When Pt substituting for Ni in CoNiAl6 in P-6m2 (1 in 4) is calculated with PBEsol, the density of states within about 0.4 eV of the Fermi energy is 0.347 states/eV per atom.

When a neutral Ta vacancy (site 2 of 2) in C6HfNb3Ta2 in P3m1, no. 156 (48-atom supercell) is calculated with TM, the density of states within about 0.4 eV of the Fermi energy is 0.305 states/eV per atom.

We ran r2SCAN+SOC on a La-for-Hf substitution (15-fold site) in Hf5Si3 in P-31m, no. 162 (1-in-30 replacement) and found that its density of states within about 0.4 eV of the Fermi energy is 0.478 states/eV per atom.

When a Bi-for-As substitution (site 1 of 3) in As4Co3La2Rh in C222, no. 21 (1-in-12 replacement) is calculated with PBEsol, the density of states within about 0.4 eV of the Fermi energy is 0.652 states/eV per atom, the spin polarization near the Fermi level is 3.53 %, the total spin moment ms of the cell is 2.606 μB and the maximum site-projected spin moment is 0.805 μB.

We ran PBEsol on a vanadium-for-Hf substitution in Ag3HfS4 in P-43m, no. 215 (1-in-4 replacement) and found that its density of states within about 0.4 eV of the Fermi energy is 0.593 states/eV per atom.

We ran HISS on neutral Pt on the In site in InPdPtZr in F-43m, no. 216 (32-atom supercell) and found that its density of states within about 0.4 eV of the Fermi energy is 0.430 states/eV per atom.

We ran PBEsol on an O-for-N substitution (site 2 of 7) in Hf2N7Ti3Zr2 in R3m, no. 160 (4.76% O doping) and found that its density of states within about 0.4 eV of the Fermi energy is 0.367 states/eV per atom.

When a Bi-for-Ti substitution (site 1 of 2) in N4Ti3Zr in Pmmm, no. 47 (1-in-12 replacement) is calculated with r²SCAN, the density of states within about 0.4 eV of the Fermi energy is 0.355 states/eV per atom.

When a neutral Si vacancy (site 4 of 6) in GeSi6Sn5 in Cm, no. 8 (36-atom supercell) is calculated with r2SCAN+rVV10, the density of states within about 0.4 eV of the Fermi energy is 0.177 states/eV per atom.

We ran PBEsol+SOC on a Ga-for-Al substitution (site 1 of 3) in Al3NiPt2 in R3m, no. 160 (1-in-12 replacement) and found that its density of states within about 0.4 eV of the Fermi energy is 0.515 states/eV per atom.

We ran r2SCAN+rVV10 on a neutral Al-on-Fe antisite in Fe2AlGe in Pm-3m (32-atom cell) and found that its density of states within about 0.4 eV of the Fermi energy is 0.631 states/eV per atom.

When a Sn-for-Si substitution (site 3 of 8) in CGe7Si8 in Pm, no. 6 (1-in-16 replacement) is calculated with HISS, the density of states within about 0.4 eV of the Fermi energy is 0.032 states/eV per atom.